Relaxed structures from a DFT study of Be on Si's site at the perfect screw dislocation in Si (Fd-3m)

They can include metastable forms and reference structures, such as a clean host or a free molecule. Learned potentials proposed many of the starting structures, and made any amorphous part.

The defect in the dipole's cell (BeSi575), relaxed in r2SCAN:
576
Lattice="20.3435 -18.8596 1.9249 19.8426 18.8596 -1.9245 0 0 15.3992" pbc="T T T"
Si 28.892 9.819 -0.951
Si 13.281 8.959 -0.688
Si 26.655 9.082 -0.729
Si 13.279 6.603 -0.627
Si 24.406 13.01 -0.568
Si 17.764 5.874 -0.459
Si 24.44 5.931 -0.53
Si 19.971 9.039 -0.487
Si 15.499 9.769 -0.546
Si 22.192 9.845 -0.529
Si 15.491 12.127 -0.505
Si 22.183 12.204 -0.475
Si 19.982 6.682 -0.448
Si 17.709 12.931 -0.432
Si 17.795 3.52 -0.323
Si 17.67 15.286 -0.292
Si 19.888 16.104 -0.279
Si 15.739 0.361 -0.034
Si 39.035 0.379 0.027
Si 19.837 18.456 -0.033
Si 5.588 0.437 0.083
Si 28.795 0.543 0.312
Si 24.647 -3.509 0.36
Si 13.51 -2.813 0.355
Si 5.482 2.781 0.357
Si 34.518 3.47 0.398
Si 26.866 -2.689 0.473
Si 32.299 2.649 0.523
Si 11.323 -3.701 0.642
Si 7.715 3.502 0.605
Si 11.309 -6.019 0.718
Si 7.709 5.876 0.698
Si 29.123 -6.731 0.804
Si 30.017 6.676 0.852
Si 30.024 9.035 0.925
Si 9.056 -6.682 1.047
Si 9.925 6.642 1.045
Si 9.926 9.004 0.963
Si 31.324 -5.949 1.192
Si 27.754 3.7 1.247
Si 27.763 6.017 1.172
Si 12.159 9.752 1.193
Si 25.545 9.854 1.246
Si 12.205 2.674 1.346
Si 14.41 5.841 1.345
Si 25.542 12.217 1.307
Si 31.056 -3.616 1.358
Si 6.756 -2.666 1.381
Si 16.632 6.643 1.44
Si 23.326 6.71 1.407
Si 16.623 9 1.395
Si 23.317 9.067 1.378
Si 18.843 9.806 1.438
Si 14.367 12.909 1.407
Si 4.535 -3.487 1.507
Si 25.574 2.798 1.525
Si 14.427 3.483 1.489
Si 21.106 5.904 1.484
Si 18.83 12.161 1.486
Si 21.048 12.968 1.474
Si 33.381 -2.811 1.646
Si 10.285 -0.551 1.6
Si 18.921 2.735 1.635
Si 21.132 3.548 1.612
Si 21.012 15.322 1.615
Si 25.517 0.438 1.833
Si 33.404 -0.459 1.867
Si 16.79 -0.431 1.949
Si 23.354 -0.379 1.906
Si 35.653 0.343 1.938
Si 2.186 0.415 1.913
Si 12.406 0.351 1.879
Si 18.997 0.385 1.897
Si 6.67 -0.342 2.029
Si 19.146 -16.126 2.189
Si 21.36 -15.309 2.205
Si 21.311 -3.537 2.198
Si 16.844 -2.784 2.179
Si 23.534 -2.72 2.239
Si 21.347 -12.952 2.331
Si 19.101 -6.698 2.33
Si 21.323 -5.89 2.337
Si 14.629 -3.588 2.285
Si 35.636 2.695 2.277
Si 4.358 3.574 2.282
Si 16.882 -12.22 2.374
Si 23.568 -12.148 2.403
Si 16.881 -9.86 2.422
Si 23.575 -9.786 2.43
Si 19.104 -9.055 2.376
Si 14.638 -5.942 2.416
Si 28.2 -3.488 2.377
Si 14.658 -13.024 2.468
Si 25.812 -6.619 2.486
Si 10.154 -2.773 2.51
Si 12.417 -9.086 2.624
Si 25.801 -8.979 2.563
Si 12.421 -6.738 2.63
Si 31.158 3.493 2.57
Si 28.063 -5.845 2.662
Si 8.812 2.863 2.652
Si 31.158 5.856 2.702
Si 28.84 0.595 2.841
Si 8.707 0.558 2.929
Si 28.894 9.833 2.905
Si 7.933 -5.865 3.039
Si 11.06 5.843 3.039
Si 32.498 -6.758 3.122
Si 28.909 2.895 3.088
Si 7.943 -3.497 3.156
Si 11.061 3.477 3.179
Si 13.284 6.63 3.23
Si 26.664 6.722 3.162
Si 13.276 8.992 3.169
Si 26.662 9.079 3.15
Si 24.442 5.935 3.329
Si 15.501 9.779 3.304
Si 22.189 9.839 3.318
Si 15.49 12.136 3.343
Si 24.403 13 3.271
Be 30.295 -2.67 3.4
Si 24.463 3.579 3.45
Si 17.758 5.868 3.388
Si 19.977 6.677 3.398
Si 19.968 9.034 3.361
Si 22.181 12.197 3.371
Si 17.707 12.94 3.419
Si 34.66 -3.594 3.482
Si 3.381 -2.719 3.489
Si 15.567 2.696 3.47
Si 17.784 3.511 3.522
Si 36.887 -2.784 3.565
Si 22.253 2.769 3.557
Si 17.668 15.297 3.555
Si 19.885 16.107 3.573
Si 26.809 -0.321 3.693
Si 3.233 -0.378 3.826
Si 20.115 -0.401 3.85
Si 36.854 -0.431 3.802
Si 15.611 0.354 3.823
Si 22.306 0.417 3.82
Si 39.066 0.382 3.845
Si 19.819 18.457 3.839
Si 13.384 -0.461 3.926
Si 5.401 0.435 3.9
Si 32.437 0.354 3.911
Si 22.49 -16.094 4.102
Si 18.016 -15.352 4.146
Si 17.971 -3.568 4.117
Si 20.187 -2.752 4.09
Si 17.985 -5.921 4.248
Si 24.774 -3.479 4.18
Si 13.495 -2.804 4.203
Si 30.328 -0.588 4.219
Si 5.47 2.794 4.207
Si 18.004 -12.992 4.278
Si 24.69 -12.93 4.33
Si 20.227 -12.181 4.265
Si 20.23 -9.82 4.301
Si 22.457 -9.012 4.34
Si 15.764 -6.723 4.327
Si 22.464 -6.65 4.281
Si 27.07 -2.649 4.269
Si 34.511 3.49 4.262
Si 13.543 -12.235 4.439
Si 15.764 -9.08 4.362
Si 24.697 -5.838 4.373
Si 32.289 2.684 4.411
Si 26.914 -12.147 4.499
Si 13.544 -9.883 4.502
Si 26.922 -9.789 4.507
Si 11.26 -3.525 4.457
Si 7.656 3.684 4.489
Si 11.268 -5.899 4.554
Si 7.671 6.003 4.561
Si 29.149 -9.027 4.75
Si 29.177 -6.663 4.669
Si 30.023 6.657 4.694
Si 9.933 9.029 4.809
Si 30.022 9.02 4.768
Si 9.05 -6.664 4.905
Si 9.923 6.669 4.886
Si 31.419 -5.971 5.026
Si 31.449 -3.64 5.03
Si 27.807 5.893 5.041
Si 27.82 3.52 5.137
Si 12.161 9.78 5.068
Si 25.529 9.877 5.094
Si 6.765 -2.697 5.201
Si 12.215 2.645 5.223
Si 14.41 5.828 5.193
Si 16.624 8.999 5.244
Si 23.311 9.069 5.23
Si 25.526 12.23 5.162
Si 4.541 -3.503 5.344
Si 14.435 3.466 5.343
Si 21.099 5.908 5.332
Si 16.631 6.639 5.291
Si 23.316 6.712 5.258
Si 18.845 9.805 5.287
Si 18.835 12.163 5.333
Si 14.381 12.914 5.27
Si 21.055 12.972 5.322
Si 33.611 -2.81 5.448
Si 25.592 2.785 5.371
Si 8.687 0.529 5.45
Si 18.912 2.737 5.48
Si 21.123 3.552 5.458
Si 21.023 15.328 5.461
Si 25.71 0.437 5.643
Si 6.567 -0.373 5.734
Si 23.486 -0.372 5.744
Si 33.653 -0.445 5.717
Si 18.976 0.385 5.72
Si 16.786 -0.435 5.75
Si 2.186 0.413 5.81
Si 35.817 0.368 5.787
Si 12.302 0.32 5.872
Si 19.158 -16.126 6.03
Si 21.371 -15.315 6.048
Si 21.349 -3.528 6.027
Si 16.837 -2.785 6.015
Si 14.624 -3.594 6.128
Si 23.589 -2.716 6.059
Si 35.673 2.709 6.116
Si 4.354 3.572 6.138
Si 21.354 -12.958 6.178
Si 16.885 -12.21 6.227
Si 19.109 -9.047 6.226
Si 19.109 -6.69 6.179
Si 21.334 -5.883 6.183
Si 14.662 -13.011 6.329
Si 23.575 -12.154 6.251
Si 16.885 -9.851 6.272
Si 23.575 -9.796 6.28
Si 25.81 -6.647 6.34
Si 14.637 -5.947 6.255
Si 12.411 -9.086 6.445
Si 25.802 -9.011 6.408
Si 12.412 -6.729 6.431
Si 28.083 -3.493 6.376
Si 8.82 2.752 6.356
Si 31.124 3.489 6.449
Si 28.035 -5.859 6.523
Si 10.161 -2.883 6.504
Si 31.137 5.857 6.562
Si 30.363 -0.551 6.695
Si 28.891 9.818 6.748
Si 10.267 -0.578 6.778
Si 7.915 -5.86 6.898
Si 30.318 -2.87 6.921
Si 11.042 5.843 6.878
Si 32.504 -6.724 7.004
Si 7.91 -3.496 7.036
Si 11.029 3.475 6.998
Si 26.655 6.732 6.964
Si 13.283 8.962 7.01
Si 26.656 9.079 6.972
Si 28.918 2.761 7.088
Si 13.279 6.607 7.073
Si 24.403 13.01 7.134
Si 17.763 5.877 7.241
Si 24.442 5.926 7.168
Si 19.969 9.041 7.215
Si 15.502 9.769 7.156
Si 22.191 9.847 7.172
Si 15.499 12.127 7.195
Si 22.179 12.206 7.227
Si 3.401 -2.721 7.331
Si 15.584 2.704 7.329
Si 24.459 3.569 7.29
Si 19.982 6.684 7.252
Si 17.715 12.933 7.271
Si 34.724 -3.593 7.351
Si 36.923 -2.782 7.443
Si 22.247 2.765 7.394
Si 17.794 3.521 7.376
Si 17.697 15.288 7.415
Si 19.904 16.104 7.428
Si 32.396 0.334 7.596
Si 22.299 0.41 7.618
Si 13.573 -0.455 7.743
Si 3.362 -0.377 7.684
Si 20.093 -0.404 7.671
Si 26.678 -0.365 7.698
Si 36.865 -0.43 7.699
Si 15.739 0.362 7.664
Si 39.054 0.387 7.72
Si 19.842 18.456 7.667
Si 5.588 0.438 7.781
Si 20.19 -2.754 7.918
Si 22.484 -16.093 7.962
Si 18.039 -15.336 7.989
Si 17.97 -3.564 7.952
Si 28.789 0.543 8.017
Si 18.016 -12.982 8.125
Si 20.234 -12.178 8.11
Si 20.23 -9.822 8.149
Si 22.451 -6.662 8.133
Si 17.978 -5.919 8.094
Si 24.674 -3.503 8.066
Si 13.51 -2.813 8.053
Si 5.482 2.782 8.055
Si 34.526 3.478 8.099
Si 24.69 -12.932 8.189
Si 15.758 -9.079 8.212
Si 22.451 -9.018 8.187
Si 15.756 -6.722 8.176
Si 24.674 -5.861 8.22
Si 26.894 -2.692 8.191
Si 32.31 2.659 8.227
Si 13.527 -12.226 8.292
Si 13.528 -9.862 8.349
Si 11.322 -3.701 8.341
Si 7.715 3.504 8.303
Si 26.906 -12.131 8.396
Si 26.913 -9.78 8.384
Si 11.309 -6.019 8.417
Si 7.71 5.878 8.395
Si 29.154 -6.671 8.521
Si 29.148 -9.036 8.606
Si 30.016 6.676 8.553
Si 30.024 9.034 8.625
Si 9.055 -6.683 8.746
Si 9.925 6.646 8.742
Si 9.925 9.009 8.659
Si 31.365 -5.9 8.885
Si 27.764 6.01 8.876
Si 12.159 9.755 8.892
Si 25.545 9.853 8.945
Si 31.36 -3.526 8.983
Si 12.205 2.673 9.043
Si 27.754 3.691 8.951
Si 14.409 5.841 9.044
Si 25.541 12.217 9.007
Si 6.751 -2.667 9.084
Si 16.631 6.644 9.142
Si 23.326 6.707 9.105
Si 16.62 9.002 9.099
Si 23.317 9.066 9.077
Si 18.841 9.807 9.142
Si 14.371 12.91 9.109
Si 4.527 -3.487 9.211
Si 25.57 2.797 9.225
Si 14.426 3.482 9.188
Si 21.107 5.902 9.181
Si 18.825 12.163 9.193
Si 21.043 12.968 9.179
Si 33.583 -2.801 9.266
Si 10.284 -0.551 9.3
Si 18.921 2.733 9.332
Si 21.133 3.545 9.309
Si 21.002 15.321 9.332
Si 33.472 -0.453 9.537
Si 25.503 0.438 9.527
Si 16.79 -0.433 9.645
Si 23.34 -0.379 9.604
Si 12.406 0.35 9.577
Si 2.189 0.414 9.613
Si 18.997 0.382 9.593
Si 35.695 0.362 9.629
Si 6.667 -0.342 9.729
Si 19.155 -16.12 9.886
Si 21.366 -15.306 9.903
Si 21.291 -3.54 9.886
Si 16.85 -2.786 9.869
Si 23.499 -2.723 9.92
Si 21.348 -12.951 10.03
Si 19.097 -6.7 10.027
Si 21.315 -5.894 10.032
Si 14.633 -3.589 9.98
Si 35.654 2.707 9.974
Si 4.357 3.57 9.982
Si 16.884 -12.217 10.073
Si 23.567 -12.15 10.101
Si 16.88 -9.859 10.12
Si 23.569 -9.792 10.13
Si 19.102 -9.056 10.073
Si 14.639 -5.943 10.113
Si 14.661 -13.019 10.168
Si 25.795 -6.63 10.194
Si 28.049 -3.494 10.245
Si 10.154 -2.774 10.21
Si 12.417 -9.087 10.323
Si 25.788 -8.986 10.264
Si 12.422 -6.739 10.328
Si 31.154 3.488 10.267
Si 28.03 -5.863 10.379
Si 8.81 2.861 10.35
Si 31.153 5.852 10.403
Si 28.799 0.569 10.524
Si 8.705 0.556 10.629
Si 28.894 9.833 10.604
Si 7.933 -5.865 10.739
Si 11.059 5.838 10.734
Si 32.504 -6.755 10.808
Si 28.906 2.875 10.795
Si 26.663 9.078 10.849
Si 7.943 -3.497 10.856
Si 30.245 -2.77 10.925
Si 11.06 3.474 10.876
Si 13.282 6.627 10.929
Si 26.663 6.721 10.862
Si 13.272 8.989 10.867
Si 24.441 5.935 11.028
Si 15.495 9.78 11.01
Si 22.19 9.837 11.018
Si 24.402 13 10.972
Si 24.459 3.58 11.149
Si 17.758 5.866 11.087
Si 19.978 6.674 11.097
Si 19.968 9.032 11.061
Si 15.476 12.139 11.052
Si 22.181 12.195 11.072
Si 17.695 12.941 11.128
Si 34.698 -3.594 11.184
Si 3.374 -2.72 11.199
Si 15.568 2.694 11.169
Si 17.785 3.509 11.221
Si 36.907 -2.786 11.278
Si 22.25 2.769 11.257
Si 17.633 15.295 11.287
Si 19.86 16.104 11.295
Si 26.763 -0.334 11.403
Si 3.229 -0.38 11.53
Si 20.109 -0.402 11.549
Si 36.865 -0.431 11.504
Si 15.612 0.352 11.522
Si 22.298 0.418 11.52
Si 39.072 0.383 11.548
Si 19.81 18.455 11.548
Si 13.385 -0.462 11.624
Si 5.397 0.431 11.602
Si 32.49 0.358 11.58
Si 22.49 -16.095 11.802
Si 18.029 -15.344 11.844
Si 17.962 -3.569 11.814
Si 20.173 -2.754 11.785
Si 17.981 -5.924 11.947
Si 24.631 -3.491 11.907
Si 13.5 -2.805 11.901
Si 30.372 -0.551 11.851
Si 5.467 2.789 11.908
Si 18.007 -12.987 11.977
Si 24.686 -12.936 12.029
Si 20.227 -12.181 11.964
Si 20.223 -9.824 12.001
Si 22.445 -9.021 12.039
Si 15.762 -6.725 12.027
Si 22.441 -6.662 11.983
Si 26.842 -2.667 12.008
Si 34.517 3.489 11.96
Si 13.541 -12.238 12.139
Si 15.762 -9.082 12.062
Si 24.661 -5.854 12.072
Si 32.295 2.684 12.103
Si 26.909 -12.158 12.198
Si 13.542 -9.885 12.202
Si 26.91 -9.804 12.205
Si 11.264 -3.526 12.155
Si 7.653 3.676 12.19
Si 11.269 -5.899 12.253
Si 7.666 5.994 12.261
Si 29.141 -6.696 12.37
Si 30.021 6.658 12.394
Si 29.138 -9.054 12.452
Si 9.926 9.003 12.506
Si 30.022 9.02 12.468
Si 9.052 -6.664 12.604
Si 9.921 6.649 12.585
Si 31.387 -6.029 12.716
Si 27.805 5.892 12.74
Si 31.39 -3.711 12.796
Si 27.815 3.518 12.838
Si 12.149 9.762 12.769
Si 25.529 9.878 12.792
Si 6.766 -2.698 12.902
Si 12.215 2.643 12.922
Si 14.409 5.826 12.892
Si 16.623 8.996 12.944
Si 23.312 9.068 12.929
Si 25.528 12.23 12.86
Si 4.542 -3.503 13.047
Si 14.436 3.464 13.042
Si 21.099 5.907 13.032
Si 16.631 6.637 12.99
Si 23.316 6.711 12.957
Si 18.845 9.803 12.986
Si 18.833 12.161 13.034
Si 14.348 12.913 12.98
Si 21.053 12.97 13.022
Si 33.564 -2.814 13.111
Si 25.583 2.793 13.076
Si 8.687 0.527 13.15
Si 18.912 2.735 13.18
Si 21.122 3.551 13.159
Si 21.021 15.327 13.165
Si 33.647 -0.453 13.418
Si 6.567 -0.374 13.434
Si 23.47 -0.369 13.449
Si 18.975 0.383 13.423
Si 25.694 0.449 13.351
Si 16.785 -0.436 13.451
Si 2.179 0.408 13.515
Si 35.813 0.36 13.486
Si 12.304 0.319 13.571
Si 19.16 -16.126 13.731
Si 21.372 -15.318 13.749
Si 21.297 -3.53 13.745
Si 16.837 -2.785 13.718
Si 14.624 -3.594 13.829
Si 23.511 -2.714 13.783
Si 35.669 2.702 13.816
Si 4.349 3.564 13.839
Si 21.351 -12.961 13.878
Si 16.884 -12.211 13.927
Si 19.104 -9.05 13.927
Si 19.1 -6.694 13.883
Si 21.32 -5.886 13.886
Si 14.662 -13.013 14.029
Si 23.57 -12.161 13.951
Si 16.882 -9.854 13.974
Si 23.564 -9.805 13.978
Si 25.783 -6.665 14.033
Si 14.638 -5.948 13.956
Si 27.982 -3.509 14.03
Si 12.411 -9.086 14.146
Si 25.79 -9.027 14.107
Si 12.413 -6.729 14.131
Si 8.82 2.749 14.057
Si 31.124 3.488 14.145
Si 28.002 -5.878 14.219
Si 10.165 -2.884 14.203
Si 31.137 5.857 14.26
Si 30.346 -0.591 14.377
Si 10.268 -0.579 14.477
Si 7.917 -5.861 14.597
Si 30.203 -2.905 14.628
Si 11.042 5.838 14.58
Si 32.48 -6.745 14.703
Si 7.915 -3.496 14.735
Si 11.03 3.471 14.699
Si 26.653 6.736 14.661
Si 28.918 2.762 14.785
Si 3.399 -2.721 15.033
Si 15.584 2.703 15.029
Si 24.456 3.575 14.996
Si 34.576 -3.598 15.085
Si 22.245 2.768 15.098
Si 36.826 -2.788 15.171
Si 32.376 0.316 15.288
Si 22.297 0.415 15.326
Si 13.574 -0.454 15.444
Si 3.361 -0.378 15.386
Si 20.091 -0.402 15.377
Si 26.679 -0.356 15.393
Si 36.836 -0.436 15.412
Si 20.175 -2.752 15.64
Si 22.479 -16.098 15.665
Si 18.036 -15.34 15.689
Si 17.959 -3.563 15.666
Si 18.013 -12.985 15.825
Si 20.232 -12.18 15.811
Si 22.445 -6.665 15.833
Si 17.976 -5.919 15.798
Si 24.683 -12.941 15.889
Si 20.227 -9.825 15.85
Si 15.757 -9.08 15.914
Si 22.45 -9.021 15.888
Si 15.754 -6.722 15.879
Si 24.669 -5.864 15.919
Si 13.527 -12.226 15.992
Si 26.898 -12.148 16.097
Si 13.528 -9.862 16.05
Si 26.898 -9.802 16.081
Si 29.134 -9.08 16.301
